Computed values

- ordered GaGe$_{0.5}$Si$_{2.5}$As in R-3m, #166, temperature: 300, bands: hse06, doping: 20: Boltzmann transport with scattering in proportion to the density of states (r²SCAN's bands fitted to HSE06's, with spin-orbit coupling) n-type Seebeck coefficient S (n = 10²⁰ cm⁻³, T = 300 K, scattering rate ∝ DOS) 48 uV/K, Seebeck coefficient at 300 K and a hole concentration of 10²⁰ cm⁻³ (scattering rate proportional to the DOS) 30 uV/K
- Y2BiO2 in Cmce, temperature: 300, bands: hse06, doping: 20: Boltzmann transport with scattering in proportion to the density of states (r²SCAN's bands fitted to HSE06's, with spin-orbit coupling) n-type Seebeck coefficient S (n = 10²⁰ cm⁻³, T = 300 K, scattering rate ∝ DOS) 16 uV/K, Seebeck coefficient at 300 K and a hole concentration of 10²⁰ cm⁻³ (scattering rate proportional to the DOS) 23 uV/K
- BiLa$_{2}$O$_{2}$ in Ibam, #72, temperature: 300, bands: hse06, doping: 20: Boltzmann transport with scattering in proportion to the density of states (r²SCAN's bands fitted to HSE06's, with spin-orbit coupling) n-type Seebeck coefficient S (n = 10²⁰ cm⁻³, T = 300 K, scattering rate ∝ DOS) -50 uV/K, Seebeck coefficient at 300 K and a hole concentration of 10²⁰ cm⁻³ (scattering rate proportional to the DOS) 133 uV/K
- PbMg$_{3}$O in Pm-3m, #221, temperature: 300, bands: hse06, doping: 20: Boltzmann transport with scattering in proportion to the density of states (r²SCAN's bands fitted to HSE06's, with spin-orbit coupling) n-type Seebeck coefficient S (n = 10²⁰ cm⁻³, T = 300 K, scattering rate ∝ DOS) -20 uV/K, Seebeck coefficient at 300 K and a hole concentration of 10²⁰ cm⁻³ (scattering rate proportional to the DOS) 11 uV/K
- Ag3SbTe4 in I-42m, temperature: 300, bands: hse06, doping: 20: Boltzmann transport with scattering in proportion to the density of states (r²SCAN's bands fitted to HSE06's, with spin-orbit coupling) n-type Seebeck coefficient S (n = 10²⁰ cm⁻³, T = 300 K, scattering rate ∝ DOS) -20 uV/K, Seebeck coefficient at 300 K and a hole concentration of 10²⁰ cm⁻³ (scattering rate proportional to the DOS) 39 uV/K
- AgCdAuGeTe₄ in I4̄, #82, temperature: 300, bands: hse06, doping: 20: Boltzmann transport with scattering in proportion to the density of states (r²SCAN's bands fitted to HSE06's, with spin-orbit coupling) n-type Seebeck coefficient S (n = 10²⁰ cm⁻³, T = 300 K, scattering rate ∝ DOS) 5 uV/K, Seebeck coefficient at 300 K and a hole concentration of 10²⁰ cm⁻³ (scattering rate proportional to the DOS) 38 uV/K
- SnSrSb$_{2}$ in I-42d, #122, temperature: 300, bands: hse06, doping: 20: Boltzmann transport with scattering in proportion to the density of states (r²SCAN's bands fitted to HSE06's, with spin-orbit coupling) n-type Seebeck coefficient S (n = 10²⁰ cm⁻³, T = 300 K, scattering rate ∝ DOS) -38 uV/K, Seebeck coefficient at 300 K and a hole concentration of 10²⁰ cm⁻³ (scattering rate proportional to the DOS) 14 uV/K